Simulation summary

r2SCAN gives CsRbTlAlS₄ (C2/c, monoclinic) a volume per atom of 30.1 Å^3/atom.
r2SCAN+rVV10 predicts that the (10-1) surface of As4S5 (P21/m) has a surface energy per unit area of 0.14 J m⁻².
r2SCAN+U predicts that trigonal MnPdTeO<sub>6</sub> (P312) has an elastic shear modulus of 74 GPa and an E of 190 GPa.
r2SCAN predicts that LiYCuAl (F-43m) has a magnetic moment per atom of 0.00 μ_B/atom.
G0W0@r2SCAN predicts that tetragonal NaAlTe<sub>2</sub> (I-42d) (atoms: as cut, against: water) has a computed electronic energy gap E<sub>g</sub> in the G0W0 approximation of 3.77 eV.
r2SCAN+rVV10 gives tetragonal Al<sub>2</sub>SiSe (P-4m2) a magnetic moment per atom of 0.00 μ_B/atom.
r2SCAN gives cubic Ca<sub>15</sub>HgO<sub>16</sub> (Im-3m) an elastic shear modulus of 75 GPa and an E of 185 GPa.
r2SCAN+U predicts that monoclinic La<sub>10</sub>Zn<sub>6</sub>O<sub>21</sub> (P2<sub>1</sub>) has a computed E<sub>gap</sub> of 1.80 eV.